First-principles data

At the r2SCAN meta-GGA level, Y3SbTe2 in P-3m1 shows a density of states within about 0.2 eV of the Fermi level of 0.482 states/eV per atom, a Drude plasma energy (mean over directions) of 4.829 eV, a Drude plasma energy (in the basal plane) of 4.865 eV, a Drude plasma energy (along c) of 4.755 eV, a resistivity times mean free path, ρλ (mean over directions) of 16.18 10⁻¹⁶ Ω m² and a resistivity times mean free path, ρλ (in the basal plane) of 15.94 10⁻¹⁶ Ω m².
According to MS-B86bl, Al1 Ga1 Ti2 in Fm-3m (on the lattice of Sc2GaAl) has a density of states within about 0.2 eV of the Fermi level of 1.043 states/eV per atom, a mean Fermi velocity of 2.939 10⁵ m/s, a spin polarisation near the Fermi level of 36.22 % and a largest spin moment on one atom of 0.688 μB.
According to HSE06 hybrid DFT, Au1 In2 Ni1 in P-3m1 has a density of states within about 0.2 eV of the Fermi level of 0.340 states/eV per atom, a mean Fermi velocity of 10.46 10⁵ m/s, a shear modulus (Hill average) of 24.02 GPa, a Young's modulus (Hill average) of 66.33 GPa, an elastic constant C11 of 112.6 GPa and an elastic constant C12 of 85.82 GPa.
At the r2SCAN+SOC level, In3 Ir1 Pd1 Ti3 in P-6 shows a density of states within about 0.2 eV of the Fermi level of 0.670 states/eV per atom.
At the WC level, Cu2 Ir1 Mg6 in P-3m1 shows a density of states within about 0.2 eV of the Fermi level of 0.378 states/eV per atom.
At the r2SCAN meta-GGA level, Co1 Ge1 W1 in P6_3mc shows a density of states within about 0.2 eV of the Fermi level of 0.872 states/eV per atom, a Drude plasma energy (mean over directions) of 3.265 eV, a Drude plasma energy (in the basal plane) of 2.706 eV, a Drude plasma energy (along c) of 4.163 eV, a resistivity times mean free path, ρλ (mean over directions) of 12.14 10⁻¹⁶ Ω m² and a resistivity times mean free path, ρλ (in the basal plane) of 14.95 10⁻¹⁶ Ω m².
According to SOGGA11, Cu1 Mg1 Zn2 in I-4m2 (on the lattice of MgAgZn2) has a density of states within about 0.2 eV of the Fermi level of 0.309 states/eV per atom and a mean Fermi velocity of 9.858 10⁵ m/s.
According to revTPSS, Cu1 Ru1 Sc1 Zr1 in F-43m has a density of states within about 0.2 eV of the Fermi level of 0.658 states/eV per atom.
According to MS-PBEl, FeB in P-6m2 has a density of states within about 0.2 eV of the Fermi level of 0.404 states/eV per atom and a mean Fermi velocity of 3.909 10⁵ m/s.
At the HSE06 hybrid DFT level, Ag1 Al1 La1 Sr1 in F-43m (on the lattice of SrLaAgSn) shows a density of states within about 0.2 eV of the Fermi level of 0.677 states/eV per atom and a mean Fermi velocity of 4.192 10⁵ m/s.
At the DFT-LDA level, CaWO3 in R-3c shows a density of states within about 0.2 eV of the Fermi level of 0.446 states/eV per atom.
According to HSE12s, Ag1 Co2 Sc1 in P4/mmm has a density of states within about 0.2 eV of the Fermi level of 0.451 states/eV per atom, a spin polarisation near the Fermi level of -18.65 % and a largest spin moment on one atom of 1.869 μB.
At the WC level, Bi2 La1 Pd1 in P4/nmm shows a density of states within about 0.2 eV of the Fermi level of 0.654 states/eV per atom.
At the LAK level, NiAs-type IrSb shows a density of states within about 0.2 eV of the Fermi level of 0.439 states/eV per atom and a mean Fermi velocity of 8.398 10⁵ m/s.
According to HSE06 hybrid DFT, Au1 Ca2 N1 Pt1 in P4/mmm has a density of states within about 0.2 eV of the Fermi level of 0.391 states/eV per atom, a shear modulus (Hill average) of 40.78 GPa, a Young's modulus (Hill average) of 104.7 GPa, an elastic constant C11 of 119.5 GPa, an elastic constant C12 of 28.29 GPa and an elastic constant C13 of 60.05 GPa.
At the DFT (PBEsol) level, Nb2 Si6 Ti1 in C222 shows a density of states within about 0.2 eV of the Fermi level of 0.256 states/eV per atom, a shear modulus (Hill average) of 142.5 GPa, a Young's modulus (Hill average) of 336.9 GPa, a Poisson's ratio (Hill average) of 0.182, a longitudinal speed of sound in a polycrystal of 8.377 km/s and a transverse speed of sound in a polycrystal of 5.222 km/s.
At the AM05 level, Cu2Fe2Te3S in C2 (remark: not the ground state) shows a density of states within about 0.2 eV of the Fermi level of 0.825 states/eV per atom, a spin polarisation near the Fermi level of -20.29 % and a largest spin moment on one atom of 2.273 μB.
At the LDA+SOC level, C1 N1 Nb4 P2 in P-3m1 shows a density of states within about 0.2 eV of the Fermi level of 0.449 states/eV per atom.
According to SCAN, Al1 Mo1 Ni2 in P6_3/mmc has a density of states within about 0.2 eV of the Fermi level of 0.854 states/eV per atom.
At the DFT (PBEsol) level, Nb2 Pt2 Sr1 in I4/mmm shows a density of states within about 0.2 eV of the Fermi level of 1.165 states/eV per atom.
According to r2SCAN+D3(BJ), Mo1 O6 Ta3 in R3 has a density of states within about 0.2 eV of the Fermi level of 0.531 states/eV per atom.
According to v2-sregTM, Heusler Co2FeIn has a density of states within about 0.2 eV of the Fermi level of 0.431 states/eV per atom, a mean Fermi velocity of 4.709 10⁵ m/s, a spin polarisation near the Fermi level of -5.14 % and a largest spin moment on one atom of 2.841 μB.
According to DFT (PBEsol), Hf4 In1 Rh1 in P4/mmm (-2.4% biaxial strain in the (001) plane) has a density of states within about 0.2 eV of the Fermi level of 0.757 states/eV per atom, an energy relative to the unstrained cell of 8.552 meV/atom and a mean in-plane stress, positive in tension of -2.510 GPa.
According to r2SCAN+rVV10, Au2SnSb in R-3m (-0.75% biaxial strain in the (11-20) plane) has a density of states within about 0.2 eV of the Fermi level of 0.437 states/eV per atom, a mean Fermi velocity of 10.62 10⁵ m/s, an energy relative to the unstrained cell of 0.843 meV/atom and a mean in-plane stress, positive in tension of -0.839 GPa.